At the optB88-vdW level, ScYSe3 (P21/m) (on the lattice of ScBiSe3) shows a computed energy gap of 1.17 eV. According to DFT (r2SCAN), monoclinic As₂Ga₄InN₂Sb (Cm, monoclinic) has a density of electronic states g(E) within roughly 0.4 eV on either side of the Fermi level of 0.089 states/eV per atom and a mixing energy relative to InGa₄As₄Sb and InGa₄N₄Sb in the Cm structure of 72.67 meV per atom.